compound, symmetry, theory, chromium 3d density of states at the Fermi energy per eV per chromium atom, tin 5s density of states at the Fermi energy per eV per tin atom, tin 5p density of states at the Fermi energy per eV per tin atom, germanium 4s density of states at the Fermi energy per eV per germanium atom, germanium 4p density of states at the Fermi energy per eV per germanium atom, nitrogen 2p density of states at the Fermi energy per eV per nitrogen atom
Cr4SnGeN2, P-6m2, DFT (r2SCAN), 0.18, 0.010, 0.11, 0.011, 0.15, 0.024